DFT results

| Formula | Symmetry | Method | Result |
|---|---|---|---|
| ordered Sn<sub>0.5</sub>Si<sub>0.25</sub>Ge<sub>0.25</sub>O<sub>2</sub> | I-4m2 | SevenNet-0 (machine-learned potential) | polycrystalline shear modulus in the Voigt-Reuss-Hill approximation 77.69 GPa; aggregate Young's modulus Y (VRH) 204.3 GPa; single-crystal elastic constant C11 312.7 GPa; single-crystal elastic constant C12 71.66 GPa; single-crystal elastic constant C13 129.8 GPa; single-crystal elastic constant C33 395.6 GPa |
| AuCuGa<sub>2</sub>O<sub>4</sub> | P-6m2 | MACE-MPA-0 (machine-learned potential) | polycrystalline shear modulus in the Voigt-Reuss-Hill approximation 45.72 GPa; aggregate Young's modulus Y (VRH) 122.5 GPa; single-crystal elastic constant C11 182.4 GPa; single-crystal elastic constant C12 72.94 GPa; single-crystal elastic constant C13 85.40 GPa; single-crystal elastic constant C33 337.6 GPa |
| AgAlF<sub>6</sub>Rb | C2 | DFT-PBEsol | polycrystalline shear modulus in the Voigt-Reuss-Hill approximation 10.84 GPa; aggregate Young's modulus Y (VRH) 29.18 GPa; ν<sub>VRH</sub> 0.345; polycrystalline longitudinal sound velocity 3.561 km/s; transverse sound velocity v<sub>t</sub> of the polycrystalline aggregate 1.730 km/s; Debye temperature (elastic) 224.9 K |
| Ba<sub>2</sub>CdO<sub>6</sub>W | I4/m | DFT-r2SCAN | polycrystalline shear modulus in the Voigt-Reuss-Hill approximation 45.95 GPa; aggregate Young's modulus Y (VRH) 123.7 GPa; single-crystal elastic constant C11 206.6 GPa; single-crystal elastic constant C12 87.86 GPa; single-crystal elastic constant C13 99.28 GPa |
| SrPt2SiAl | I-4m2 | MACE-MPA-0 (machine-learned potential) | polycrystalline shear modulus in the Voigt-Reuss-Hill approximation 27.55 GPa; aggregate Young's modulus Y (VRH) 74.69 GPa; single-crystal elastic constant C11 122.7 GPa; single-crystal elastic constant C12 59.96 GPa; single-crystal elastic constant C13 74.71 GPa; single-crystal elastic constant C33 112.5 GPa |
| Y2CuAl3 | Cm | MACE-MPA-0 (machine-learned potential) | polycrystalline shear modulus in the Voigt-Reuss-Hill approximation 44.68 GPa; aggregate Young's modulus Y (VRH) 110.8 GPa; ν<sub>VRH</sub> 0.240; polycrystalline longitudinal sound velocity 5.470 km/s; transverse sound velocity v<sub>t</sub> of the polycrystalline aggregate 3.200 km/s; Debye temperature (elastic) 386.4 K |
| CuLaZn<sub>2</sub> | R3m | MACE-MPA-0 (machine-learned potential) | polycrystalline shear modulus in the Voigt-Reuss-Hill approximation 21.98 GPa; aggregate Young's modulus Y (VRH) 58.66 GPa; single-crystal elastic constant C11 99.78 GPa; single-crystal elastic constant C12 43.02 GPa; single-crystal elastic constant C13 44.06 GPa; single-crystal elastic constant C33 74.08 GPa |
| PbGe2 | Imm2 | MACE-MPA-0 (machine-learned potential) | polycrystalline shear modulus in the Voigt-Reuss-Hill approximation 17.43 GPa; aggregate Young's modulus Y (VRH) 45.93 GPa; ν<sub>VRH</sub> 0.317; polycrystalline longitudinal sound velocity 3.113 km/s; transverse sound velocity v<sub>t</sub> of the polycrystalline aggregate 1.611 km/s; Debye temperature (elastic) 174.7 K |